Q: What does r²SCAN give for Ba2 Cl1 In1 O3 [#129]?
A: The elastic shear modulus is 36 GPa and the Young's modulus is 92 GPa.

Task: estimate the r²SCAN result for Gd1 O2 Rb1 [#166].
Answer: elastic shear modulus 48 GPa and Young's modulus 120 GPa

Task: estimate the r²SCAN result for N1 Sc6 Zr2 [#15].
Answer: elastic shear modulus 43 GPa and Young's modulus 108 GPa

Q: What does r²SCAN give for C2 Hf2 Nb1 [#15]?
A: The elastic shear modulus is 132 GPa and the Young's modulus is 323 GPa.

Q: What does r2SCAN+U give for Hf1 O9 V3 [#14]?
A: The elastic shear modulus is 45 GPa and the Young's modulus is 108 GPa.

Task: estimate the r2SCAN+U+rVV10 result for alpha-copper(II) orthovanadate [#2].
Answer: elastic shear modulus 37 GPa and Young's modulus 96 GPa

Task: estimate the r2SCAN+rVV10 result for In3TeSe3 [R-3].
Answer: elastic shear modulus 15 GPa and Young's modulus 40 GPa

Q: What does r²SCAN give for Sm3Ga4 [Immm]?
A: The elastic shear modulus is 49 GPa and the Young's modulus is 121 GPa.

Task: estimate the r²SCAN result for Al1 Hf2 Mn8 Nb1 [#156].
Answer: elastic shear modulus 84 GPa and Young's modulus 194 GPa

Task: estimate the r²SCAN result for Zr2IrAl3 [P63/mmc].
Answer: elastic shear modulus 97 GPa and Young's modulus 240 GPa

Q: What does r²SCAN give for Au5 Cu7 [#123]?
A: The elastic shear modulus is 38 GPa and the Young's modulus is 105 GPa.

Q: What does r²SCAN give for N4 Ni7 Sr3 [#71]?
A: The elastic shear modulus is 43 GPa and the Young's modulus is 113 GPa.

Task: estimate the PBEsol result for cubic perovskite BaNbO3 [Pm-3m].
Answer: elastic shear modulus 98 GPa and Young's modulus 251 GPa

Task: estimate the r²SCAN result for cobalt tellurite [#62].
Answer: elastic shear modulus 53 GPa and Young's modulus 135 GPa

Q: What does r²SCAN give for B1 thorium monoarsenide?
A: The elastic shear modulus is 51 GPa and the Young's modulus is 132 GPa.

Q: What does r²SCAN give for Rh3Te8 [R-3]?
A: The elastic shear modulus is 47 GPa and the Young's modulus is 113 GPa.